Calculated properties

When cubic lead titanate (space group Pm$\bar{3}$m) (at a pressure of 4 GPa) is calculated with HSEsol, the calculated minimum direct band gap is 2.692 eV.

When Al2PAs (space group R3m) is calculated with HSEsol, the calculated minimum direct band gap is 2.872 eV.

We ran GW (G₀W₀@PBE) on tetragonal NaScHf$_2$O$_6$ (space group I$\bar{4}$2m) (at a pressure of 16 GPa) and found that its calculated minimum direct band gap is 5.386 eV.

When monoclinic Al$_2$Ga$_6$Te$_3$Se$_3$S$_2$ (space group Pm) (at a pressure of 4.5 GPa) is calculated with HSE06@PBE, the calculated minimum direct band gap is 1.240 eV.

When BiOF (space group Pbcm) is calculated with HSE06@PBE, the calculated minimum direct band gap is 4.454 eV. As measured, BiOF (P4/nmm) has a band gap of 3.6 eV (approximate value).

We ran GFN1-xTB (tight binding) on tetragonal PbSi$_4$Ge$_5$ (space group I$\bar{4}$m2) and found that its calculated minimum direct band gap is 0.252 eV.

When monoclinic TaVO$_5$ (space group Pm) (at the lattice parameters of TaNbO$_5$) is calculated with hybrid DFT (HSE06), the calculated minimum direct band gap is 1.788 eV.

We ran PBE+D3(BJ) on orthorhombic InGaAlP$_3$ (space group Imm2) (+1% biaxial strain parallel to (001)) and found that its calculated minimum direct band gap is 1.425 eV.